Calculated properties

* orthorhombic Hf2ZrIrN (No. 63): r²SCAN unscreened Drude plasma energy 3.26 eV, lowest principal unscreened plasma frequency 2.52 eV, lowest volume plasmon energy E_p 15.58 eV, plasmonic quality factor −ε_1/ε_2 at 633 nm 0.00, opaque-surface solar absorptance α_sol 46 %, VLT (10 nm film) 27 %
* hexagonal Y6WTe2 (No. 189): r²SCAN+rVV10 unscreened Drude plasma energy 2.05 eV, lowest principal unscreened plasma frequency 1.91 eV, lowest volume plasmon energy E_p 14.63 eV, plasmonic quality factor −ε_1/ε_2 at 633 nm 0.25, opaque-surface solar absorptance α_sol 47 %, VLT (10 nm film) 30 %
* ThIn3 (Pm-3m): r²SCAN unscreened Drude plasma energy 6.45 eV, lowest volume plasmon energy E_p 12.40 eV, plasmonic quality factor −ε_1/ε_2 at 633 nm 0.49, opaque-surface solar absorptance α_sol 29 %, VLT (10 nm film) 20 %, average interband ε₂ between 800 and 2500 nm 37
* monoclinic BaAuZn11 (No. 12): r²SCAN unscreened Drude plasma energy 5.32 eV, lowest principal unscreened plasma frequency 4.13 eV, lowest volume plasmon energy E_p 11.27 eV, plasmonic quality factor −ε_1/ε_2 at 633 nm 0.66, opaque-surface solar absorptance α_sol 25 %, VLT (10 nm film) 15 %
* tetragonal Ag2Au6Zn (No. 136): r²SCAN unscreened Drude plasma energy 7.26 eV, lowest principal unscreened plasma frequency 6.92 eV, plasmonic quality factor −ε_1/ε_2 at 633 nm 4.5, opaque-surface solar absorptance α_sol 18 %, VLT (10 nm film) 58 %, width of the photon-energy range with hyperbolic dispersion 0.00 eV
* tetragonal Zr4CuAs (No. 124): r²SCAN unscreened Drude plasma energy 2.94 eV, lowest principal unscreened plasma frequency 2.50 eV, lowest volume plasmon energy E_p 16.36 eV, plasmonic quality factor −ε_1/ε_2 at 633 nm 0.07, opaque-surface solar absorptance α_sol 40 %, VLT (10 nm film) 22 %
* cubic La6Al2CO (No. 225): r²SCAN unscreened Drude plasma energy 3.22 eV, lowest volume plasmon energy E_p 8.98 eV, plasmonic quality factor −ε_1/ε_2 at 633 nm 0.41, opaque-surface solar absorptance α_sol 45 %, VLT (10 nm film) 31 %, average interband ε₂ between 800 and 2500 nm 23
* cubic La6Ni6P17 (No. 217): r²SCAN unscreened Drude plasma energy 1.60 eV, lowest volume plasmon energy E_p 16.07 eV, opaque-surface solar absorptance α_sol 56 %, VLT (10 nm film) 21 %, average interband ε₂ between 800 and 2500 nm 9.8
* tetragonal La2MgAg3Zn4 (No. 115): r²SCAN unscreened Drude plasma energy 5.03 eV, lowest principal unscreened plasma frequency 4.31 eV, lowest volume plasmon energy E_p 11.24 eV, plasmonic quality factor −ε_1/ε_2 at 633 nm 0.60, opaque-surface solar absorptance α_sol 30 %, VLT (10 nm film) 35 %
* orthorhombic Ca3Cu2Zn3 (No. 63): r²SCAN unscreened Drude plasma energy 3.76 eV, lowest principal unscreened plasma frequency 2.48 eV, lowest volume plasmon energy E_p 11.30 eV, plasmonic quality factor −ε_1/ε_2 at 633 nm 0.90, opaque-surface solar absorptance α_sol 27 %, VLT (10 nm film) 34 %
* tetragonal La5SbS4 (No. 139): r²SCAN+rVV10 unscreened Drude plasma energy 4.44 eV, lowest principal unscreened plasma frequency 4.12 eV, lowest volume plasmon energy E_p 11.59 eV, opaque-surface solar absorptance α_sol 50 %, VLT (10 nm film) 66 %, width of the photon-energy range with hyperbolic dispersion 0.00 eV
* tetragonal MgV2Rh9 (No. 123): r²SCAN unscreened Drude plasma energy 4.93 eV, lowest principal unscreened plasma frequency 4.20 eV, lowest volume plasmon energy E_p 9.70 eV, plasmonic quality factor −ε_1/ε_2 at 633 nm 0.38, opaque-surface solar absorptance α_sol 26 %, VLT (10 nm film) 7 %
* TiPtAu (P4/nmm): r²SCAN unscreened Drude plasma energy 3.93 eV, lowest principal unscreened plasma frequency 2.98 eV, lowest volume plasmon energy E_p 11.82 eV, opaque-surface solar absorptance α_sol 49 %, VLT (10 nm film) 17 %, width of the photon-energy range with hyperbolic dispersion 0.00 eV
* Sr6PdPt2 (P-31m): r²SCAN unscreened Drude plasma energy 2.17 eV, lowest principal unscreened plasma frequency 1.65 eV, lowest volume plasmon energy E_p 6.26 eV, plasmonic quality factor −ε_1/ε_2 at 633 nm 0.71, opaque-surface solar absorptance α_sol 47 %, VLT (10 nm film) 55 %
* BaIrAgIn2 (P4/mmm): r²SCAN unscreened Drude plasma energy 2.80 eV, lowest principal unscreened plasma frequency 2.31 eV, lowest volume plasmon energy E_p 10.70 eV, opaque-surface solar absorptance α_sol 59 %, VLT (10 nm film) 30 %, width of the photon-energy range with hyperbolic dispersion 0.00 eV
* La4NiPd3 (Pmm2): r²SCAN unscreened Drude plasma energy 4.45 eV, lowest principal unscreened plasma frequency 3.72 eV, lowest volume plasmon energy E_p 10.85 eV, plasmonic quality factor −ε_1/ε_2 at 633 nm 0.10, opaque-surface solar absorptance α_sol 44 %, VLT (10 nm film) 29 %